Simulation summary

Formula & Space group & Method & Shear modulus [GPa] & Young's modulus [GPa] \\
\hline
Ag8Cu8Hg8MnGe7S32 & I-4 & DFT-r2SCAN & 19 & 53 \\
Sc6Cu5Ge & Immm & DFT-r2SCAN & 42 & 111 \\